First-principles data

Within RPBE at r2SCAN's lattice, the Li-Li pair (Li_Ga–Li_i) in wurtzite GaN [#186] (charge -1, Cs symmetry) (remark: further local modes may be missing) is found to have a 2nd shortest Li–N bond length at the defect of 1.900 Å and a minimum Li-N bond distance at the defect site of 1.841 Å.